- LiZnSi [P-6m2]: r²SCAN enthalpy of formation -0.12 eV per atom
- Ca4I3Cl5 [R3]: r²SCAN enthalpy of formation -2.36 eV per atom
- GaBrCl [C2/m]: r2SCAN+D4 enthalpy of formation -1.04 eV per atom
- ScZrN [I41md]: r²SCAN enthalpy of formation -1.37 eV per atom
- NaTi2N3 [Cmc21]: r2SCAN+rVV10 enthalpy of formation -1.45 eV per atom
- RaAuSi [P-6m2]: r²SCAN enthalpy of formation -0.54 eV per atom
- rhombohedral perovskite PrNiO3: r²SCAN enthalpy of formation -2.44 eV per atom
- Ba3CrN3 [P63/m]: PBE enthalpy of formation -0.78 eV per atom
- CsRbLiBiO4 [Cmc21]: r²SCAN enthalpy of formation -1.44 eV per atom
- NaSn2SbS4 [Cm]: r²SCAN enthalpy of formation -0.61 eV per atom
- TiZnAl [Imma]: r²SCAN enthalpy of formation -0.37 eV per atom
- LiAu2PS4 [I222]: r2SCAN+D4 enthalpy of formation -0.37 eV per atom
- CsCuF4 [I4/mcm]: r²SCAN enthalpy of formation -2.14 eV per atom
- Sr3GaN3 [P63/m]: r2SCAN+rVV10 enthalpy of formation -0.86 eV per atom
- Hg2GeTe3 [Cmc21]: vdW-DF-cx enthalpy of formation -0.02 eV per atom
- TaO(PO4) [Imm2]: HSE06 enthalpy of formation -2.66 eV per atom
- MgHfBi [I4/mmm]: r²SCAN enthalpy of formation -0.28 eV per atom
- Li2BaAgCuSe3 [Cmcm]: r²SCAN enthalpy of formation -1.15 eV per atom
- Sc2Mg3Cd3 [R3m]: PBEsol enthalpy of formation -0.23 eV per atom
- LiPd2H2 [I4/mmm]: r²SCAN enthalpy of formation -0.28 eV per atom
- LaNi2H6 [P6/mmm]: r²SCAN enthalpy of formation -0.46 eV per atom
- KNaTeO4 [Pmc21]: r²SCAN enthalpy of formation -1.51 eV per atom
- δ-AlO(OH) [Pmn21]: r²SCAN enthalpy of formation -2.48 eV per atom; vs measured: Al2O3(H2O) (boehmite, Cmcm): formation enthalpy -471 kcal/mol (298 K)
- CuHgSeBr [Pmma]: r2SCAN+D4 enthalpy of formation -0.34 eV per atom